Simulation summary

| Compound | Symmetry | Method | net magnetization [Bohr magnetons per atom] |
|---|---|---|---|
| PbBi3Fe3TiO12 | R3 | HSE06 | 0.8 |
| InNi6Zn | P-6m2, #187 | AM05 | 0.2 |